Computed values

Crystal  System  Method  Remark  Segregation energy from a substitutional site in bulk Mo (negative if bound) [eV]
Zn at the Σ9 (114)[1-10] symmetric tilt grain boundary in bcc Mo  substituting for Mo 1.3 Å from the boundary plane, one solute atom per 0.84 nm²  r²SCAN  this method missed its lab check  -0.30